At the r²SCAN+U level, PtMnF6 (R-3) shows a phonon cutoff frequency of 625 cm^-1, a highest zone-center longitudinal optical phonon frequency of 625 cm^-1, a ⟨ω_ph⟩ of 287 cm^-1, a Θ_D from the first moment of the phonon DOS of 551 K, a largest phonon band gap of 202 cm^-1 and a zero-point energy (ZPE) of 53.5 meV/atom.

According to r²SCAN+U+rVV10, InCrCl6 (C2) has a √⟨u_a²⟩ of In at 298 K of 0.114 Å, a √⟨u_b²⟩ of In at 298 K of 0.111 Å, a r.m.s. amplitude of thermal vibration of In along the c-axis at T = 298 K of 0.143 Å, a √⟨u_a²⟩ of Cr at 298 K of 0.110 Å, a √⟨u_b²⟩ of Cr at 298 K of 0.107 Å and a r.m.s. amplitude of thermal vibration of Cr along the c-axis at T = 298 K of 0.127 Å.

According to hybrid DFT (HSE06), the Te 3d5/2 core level of HfTe3O8 (Ia-3) has a binding energy E_B (E_VBM = 0) of 570.61 eV.

According to r²SCAN+U+rVV10, cesium manganese chloride (R-3m) (remark: without LO-TO splitting) has a top zone-centre optical mode of 293 cm^-1.